{"formula": "MgPtSn", "sg": "F-43m", "case": "neutral Pt vacancy, 24-atom cell", "xc": "vdW-DF-C09", "density of states within about 0.4 eV of the Fermi level [states/eV per atom]": 0.431}
{"formula": "Ti2ZnSn", "sg": "P4/mmm", "xc": "r2SCAN+SOC", "density of states within about 0.4 eV of the Fermi level [states/eV per atom]": 0.713}
{"formula": "rhombohedral Bi", "case": "Ta_Bi center, 1 out of 32", "xc": "HSE06", "remark": "doubtful", "density of states within about 0.4 eV of the Fermi level [states/eV per atom]": 0.333}
{"formula": "HfRu2FeC", "sg": "P4/mmm", "case": "V_Hf^× center, cell size N_atoms = 30", "xc": "r²SCAN", "density of states within about 0.4 eV of the Fermi level [states/eV per atom]": 0.587, "spin polarisation near the Fermi level [%]": -22.79, "net spin moment of the cell [μB]": 15.6, "largest spin moment on one atom [μB]": 2.479}
{"formula": "Mo2AsP", "sg": "P-6m2", "case": "W_Mo center, 1 out of 18", "xc": "r2SCAN+rVV10", "density of states within about 0.4 eV of the Fermi level [states/eV per atom]": 0.419}
{"formula": "SnGe", "sg": "P-1", "case": "In substituting for Sn (site 2 of 3), 1 in 12", "xc": "rev-vdW-DF2", "density of states within about 0.4 eV of the Fermi level [states/eV per atom]": 0.189}
{"formula": "Y2Ir4GeSi3", "sg": "P-4m2", "case": "Si_i^× center, cell size N_atoms = 30", "xc": "r2SCAN+SOC", "density of states within about 0.4 eV of the Fermi level [states/eV per atom]": 0.369}
{"formula": "Mo2Si", "sg": "I4/mcm", "xc": "PBEsol", "density of states within about 0.4 eV of the Fermi level [states/eV per atom]": 0.733}
{"formula": "Ru3IrCu2Al6", "sg": "P4/mmm", "case": "V_Ir^× center, cell size N_atoms = 48", "xc": "r²SCAN", "density of states within about 0.4 eV of the Fermi level [states/eV per atom]": 0.455}
{"formula": "RuCuO4", "sg": "Pnc2", "case": "neutral Cu-on-Ru antisite, 24-atom cell", "xc": "PBEsol", "density of states within about 0.4 eV of the Fermi level [states/eV per atom]": 0.649}
{"formula": "CaAuZn2Ge", "sg": "I4mm", "xc": "optB86b-vdW", "density of states within about 0.4 eV of the Fermi level [states/eV per atom]": 0.334}
{"formula": "YZr4Ru5", "sg": "P4/mmm", "case": "Sc_Y center, 1 out of 4", "xc": "r²SCAN", "density of states within about 0.4 eV of the Fermi level [states/eV per atom]": 0.281}